Computed values

Q: What does r2SCAN+rVV10 give for H2 adsorbed on a full inhibitor layer of benzotriazole (bound by benzotriazole + NH2* → C6H4N3* + NH3; 3.4 per nm²) on amorphous Si3N4 with 4.3 NH2 and 4.3 NH per nm² (1.16 nm² cell) (remark: one patch of a glass that a learned potential made; the slab has a lower form)?
A: The shortest H–N distance between the molecule and the surface (H in the molecule, N in the surface) is 2.92 Å and the net Bader charge of the adsorbed molecule is 0.00 e.

Q: What does r2SCAN+rVV10 give for butylphosphonic acid adsorbed on AlN(0001) fully covered by NH$_{2}$ and NH$_{3}$ in a 3:1 ratio, one per top Al site (1.00 nm² supercell) (remark: the polar slab has an unscreened field)?
A: The shortest H–N distance between the molecule and the surface (H in the molecule, N in the surface) is 1.69 Å, the shortest O–H distance between the molecule and the surface (O in the molecule, H in the surface) is 1.86 Å, the maximum adsorption-induced O–H bond stretching in the molecule is 6 % and the net Bader charge of the adsorbed molecule is -0.12 e.